Simulation summary

P(Ga) in zincblende gallium monophosphide in F-43m (defect charge of 0) was studied in r²SCAN (remark: such values missed their lab check, which had only other elements), where its P 2p binding energy shift relative to defect-free bulk in the initial-state approximation (single atom 0.6 Å from the defect centre) equals 1.31 eV, its initial-state P 2p core-level binding-energy shift relative to the perfect crystal, averaged over 3 atoms 2.2 Å from the defect center equals 0.64 eV, its P 2p binding energy shift relative to defect-free bulk in the initial-state approximation (single atom 2.8 Å from the defect centre) equals -0.87 eV, its initial-state Ga 2p core-level binding-energy shift relative to the perfect crystal, averaged over 3 atoms 3.4 Å from the defect center equals 0.00 eV, its initial-state Ga 2p core-level binding-energy shift relative to the perfect crystal, averaged over 2 atoms 3.9 Å from the defect center equals 0.20 eV and its initial-state P 2p core-level binding-energy shift relative to the perfect crystal, averaged over 3 atoms 4.0 Å from the defect center equals 0.02 eV.